{"compound": "Nb2V10Au3Hg", "space_group": "Pmmm", "system": "temperature: 300", "method": "Boltzmann equation in PET-OMat, on a structure that the potential relaxed and DFT didn't", "remark": "without scattering by electrons or spins; metallic, and in good metals electrons carry most of the heat; the lattice part leaves out scattering by electrons, so may be too high", "lattice thermal conductivity along b at 300 K by the Boltzmann equation in a learned potential [W/(m K)]": 8.26, "lattice thermal conductivity along c at 300 K by the Boltzmann equation in a learned potential [W/(m K)]": 8.91}